First-principles data

rhombohedral Ta$_{2}$NbWS$_{6}$ in R3, #146 by PET-OMAD-S (machine-learned potential) → Hill-averaged shear modulus G$_{H}$ 79.62 GPa, aggregate Young's modulus Y (VRH) 202.0 GPa, stiffness matrix element C11 199.2 GPa, stiffness matrix element C12 93.91 GPa, stiffness matrix element C13 116.2 GPa, stiffness matrix element C33 287.9 GPa
Sr4P2ClBr in P2/m by PET-OMAD-S+D3(BJ) (machine-learned potential) → Hill-averaged shear modulus G$_{H}$ 23.42 GPa, aggregate Young's modulus Y (VRH) 57.99 GPa, ν (Hill average) 0.238, longitudinal wave velocity of the polycrystalline aggregate 4.198 km s⁻¹, polycrystalline transverse sound velocity 2.462 km s⁻¹, Debye temperature Θ$_{D}$ from the average sound velocity 266.5 K
orthorhombic RuCu in Pmma, #51 by HSE12 → Hill-averaged shear modulus G$_{H}$ 76.24 GPa, aggregate Young's modulus Y (VRH) 202.8 GPa, ν (Hill average) 0.330, longitudinal wave velocity of the polycrystalline aggregate 5.313 km s⁻¹, polycrystalline transverse sound velocity 2.675 km s⁻¹, Debye temperature Θ$_{D}$ from the average sound velocity 381.5 K
monoclinic ZnCdHgAsI$_{3}$ in Pm, #6 by PET-OMAD-S (machine-learned potential) → Hill-averaged shear modulus G$_{H}$ 7.09 GPa, aggregate Young's modulus Y (VRH) 18.62 GPa, highest Γ-point phonon frequency of the simulation cell 249.2 1/cm, enthalpy of mixing ΔH$_{mix}$ from the Pm end members Cd$_{2}$HgAsI$_{3}$ and Zn$_{2}$HgAsI$_{3}$ -1.572 meV atom⁻¹, ν (Hill average) 0.312, longitudinal wave velocity of the polycrystalline aggregate 2.144 km s⁻¹
cubic Li$_{12}$BiSb$_{3}$ in Pm$\bar{3}$m, #221 by MACE-MPA-0 (machine-learned potential) → Hill-averaged shear modulus G$_{H}$ 27.20 GPa, aggregate Young's modulus Y (VRH) 63.58 GPa, highest Γ-point phonon frequency of the simulation cell 368.2 1/cm, enthalpy of mixing ΔH$_{mix}$ from the Fm$\bar{3}$m end members Li$_{3}$Sb and Li$_{3}$Bi 2.001 meV atom⁻¹, ν (Hill average) 0.169
tetragonal NiGa$_{2}$Se$_{4}$ in I$\bar{4}$, #82 by PET-OMat-S (machine-learned potential) → Hill-averaged shear modulus G$_{H}$ 13.50 GPa, aggregate Young's modulus Y (VRH) 35.67 GPa, stiffness matrix element C11 42.61 GPa, stiffness matrix element C12 26.33 GPa, stiffness matrix element C13 28.43 GPa, stiffness matrix element C33 49.42 GPa
tetragonal MoPt$_{8}$ in I4/mmm, #139 by EAM (force field) → Hill-averaged shear modulus G$_{H}$ 55.92 GPa, aggregate Young's modulus Y (VRH) 156.6 GPa, stiffness matrix element C11 350.5 GPa, stiffness matrix element C12 198.6 GPa, stiffness matrix element C13 234.5 GPa, stiffness matrix element C33 308.7 GPa
trigonal Pt$_{2}$Zn$_{2}$Sn in P$\bar{3}$m1, #164 by SevenNet-0 (machine-learned potential) → Hill-averaged shear modulus G$_{H}$ 17.72 GPa, aggregate Young's modulus Y (VRH) 50.66 GPa, stiffness matrix element C11 145.5 GPa, stiffness matrix element C12 104.4 GPa, stiffness matrix element C13 105.0 GPa, stiffness matrix element C33 151.2 GPa
monoclinic Fr$_{2}$Rb$_{2}$Ag$_{4}$TeSe$_{3}$ in Cm, #8 by PET-MAD-S 1.6+D3(BJ) (machine-learned potential) → Hill-averaged shear modulus G$_{H}$ 14.19 GPa, aggregate Young's modulus Y (VRH) 36.51 GPa, highest Γ-point phonon frequency of the simulation cell 171.6 1/cm, enthalpy of mixing ΔH$_{mix}$ from the P$\bar{3}$m1 end members FrRbAg$_{2}$Te$_{2}$ and FrRbAg$_{2}$Se$_{2}$ 6.255 meV atom⁻¹, ν (Hill average) 0.286, longitudinal wave velocity of the polycrystalline aggregate 2.793 km s⁻¹
tetragonal VZrCrRu in P4mm, #99 by MACE-MPA-0 (machine-learned potential) → Hill-averaged shear modulus G$_{H}$ 62.74 GPa, aggregate Young's modulus Y (VRH) 168.4 GPa, stiffness matrix element C11 305.0 GPa, stiffness matrix element C12 98.92 GPa, stiffness matrix element C13 125.6 GPa, stiffness matrix element C33 295.2 GPa
monoclinic BaCa$_{3}$P$_{4}$As$_{4}$ in Cm, #8 by r²SCAN → Hill-averaged shear modulus G$_{H}$ 26.54 GPa, aggregate Young's modulus Y (VRH) 67.69 GPa, highest Γ-point phonon frequency of the simulation cell 388.6 1/cm, enthalpy of mixing ΔH$_{mix}$ from the P21/m end members BaPAs and CaPAs 33.76 meV atom⁻¹, ν (Hill average) 0.275, longitudinal wave velocity of the polycrystalline aggregate 4.625 km s⁻¹
GaAlPN in Pmm2 by PET-MAD-S 1.6 (machine-learned potential) → Hill-averaged shear modulus G$_{H}$ 71.10 GPa, aggregate Young's modulus Y (VRH) 179.0 GPa, ν (Hill average) 0.259, empirical Vickers hardness estimate 10.74 GPa, longitudinal wave velocity of the polycrystalline aggregate 7.483 km s⁻¹, polycrystalline transverse sound velocity 4.271 km s⁻¹
tetragonal TiPtCu in P4/nmm, #129 by PET-MAD-S 1.6 (machine-learned potential) → Hill-averaged shear modulus G$_{H}$ 42.50 GPa, aggregate Young's modulus Y (VRH) 116.3 GPa, stiffness matrix element C11 163.6 GPa, stiffness matrix element C12 152.5 GPa, stiffness matrix element C13 111.2 GPa, stiffness matrix element C33 256.4 GPa
orthorhombic Zr$_{6}$Cr$_{3}$NiIr$_{2}$ in Cmmm, #65 by SevenNet-0 (machine-learned potential) → Hill-averaged shear modulus G$_{H}$ 41.44 GPa, aggregate Young's modulus Y (VRH) 115.4 GPa, ν (Hill average) 0.392, longitudinal wave velocity of the polycrystalline aggregate 5.028 km s⁻¹, polycrystalline transverse sound velocity 2.118 km s⁻¹, Debye temperature Θ$_{D}$ from the average sound velocity 276.4 K
orthorhombic In$_{4}$GaSb$_{5}$ in Imm2, #44 by GGA-PBEsol → Hill-averaged shear modulus G$_{H}$ 22.17 GPa, aggregate Young's modulus Y (VRH) 56.97 GPa, ν (Hill average) 0.285, empirical Vickers hardness estimate 3.347 GPa, longitudinal wave velocity of the polycrystalline aggregate 3.606 km s⁻¹, polycrystalline transverse sound velocity 1.978 km s⁻¹
PdNi2Ga in P4/mmm by PET-OMat-S (machine-learned potential) → Hill-averaged shear modulus G$_{H}$ 57.82 GPa, aggregate Young's modulus Y (VRH) 155.7 GPa, highest Γ-point phonon frequency of the simulation cell 262.0 1/cm, ν (Hill average) 0.346, longitudinal wave velocity of the polycrystalline aggregate 5.063 km s⁻¹, polycrystalline transverse sound velocity 2.455 km s⁻¹
La4Pd3PtBi4 in P-43m by PET-OMat-S (machine-learned potential) → Hill-averaged shear modulus G$_{H}$ 33.01 GPa, aggregate Young's modulus Y (VRH) 85.92 GPa, stiffness matrix element C11 125.7 GPa, stiffness matrix element C12 45.25 GPa, stiffness matrix element C44 28.91 GPa, ν (Hill average) 0.301
orthorhombic HfTiC$_{2}$ in Pmmn, #59 by PET-OMAD-S (machine-learned potential) → Hill-averaged shear modulus G$_{H}$ 163.9 GPa, aggregate Young's modulus Y (VRH) 401.8 GPa, ν (Hill average) 0.225, longitudinal wave velocity of the polycrystalline aggregate 7.034 km s⁻¹, polycrystalline transverse sound velocity 4.188 km s⁻¹, Debye temperature Θ$_{D}$ from the average sound velocity 618.5 K
hexagonal manganese(II) carbodiimide (MnCN$_{2}$) in P$\bar{6}$m2, #187 by GGA-PBEsol → Hill-averaged shear modulus G$_{H}$ 32.15 GPa, aggregate Young's modulus Y (VRH) 87.08 GPa, stiffness matrix element C11 127.7 GPa, stiffness matrix element C12 47.71 GPa, stiffness matrix element C13 75.64 GPa, stiffness matrix element C33 353.3 GPa
tetragonal SrPt$_{2}$SiAl in I$\bar{4}$m2, #119 by MACE-MPA-0 (machine-learned potential) → Hill-averaged shear modulus G$_{H}$ 27.55 GPa, aggregate Young's modulus Y (VRH) 74.69 GPa, stiffness matrix element C11 122.7 GPa, stiffness matrix element C12 59.96 GPa, stiffness matrix element C13 74.71 GPa, stiffness matrix element C33 112.5 GPa
RbSnGaF6 in P1 by GGA-PBEsol → Hill-averaged shear modulus G$_{H}$ 11.40 GPa, aggregate Young's modulus Y (VRH) 28.35 GPa, ν (Hill average) 0.244, longitudinal wave velocity of the polycrystalline aggregate 2.791 km s⁻¹, polycrystalline transverse sound velocity 1.625 km s⁻¹
orthorhombic MoRu$_{7}$ in Fmm2, #42 by PET-MAD-S 1.6 (machine-learned potential) → Hill-averaged shear modulus G$_{H}$ 129.2 GPa, aggregate Young's modulus Y (VRH) 330.4 GPa, ν (Hill average) 0.279, longitudinal wave velocity of the polycrystalline aggregate 5.895 km s⁻¹, polycrystalline transverse sound velocity 3.265 km s⁻¹, Debye temperature Θ$_{D}$ from the average sound velocity 451.9 K
trigonal SrV$_{2}$PdO$_{8}$ in P$\bar{3}$, #147 by PET-MAD-S 1.6 (machine-learned potential) → Hill-averaged shear modulus G$_{H}$ 30.22 GPa, aggregate Young's modulus Y (VRH) 72.81 GPa, stiffness matrix element C11 64.64 GPa, stiffness matrix element C12 11.81 GPa, stiffness matrix element C13 36.21 GPa, stiffness matrix element C33 98.88 GPa
Y5ScN6 in C2/m by PET-MAD-S 1.6 (machine-learned potential) → Hill-averaged shear modulus G$_{H}$ 122.4 GPa, aggregate Young's modulus Y (VRH) 288.8 GPa, ν (Hill average) 0.180, longitudinal wave velocity of the polycrystalline aggregate 7.493 km s⁻¹, polycrystalline transverse sound velocity 4.682 km s⁻¹, Debye temperature Θ$_{D}$ from the average sound velocity 633.9 K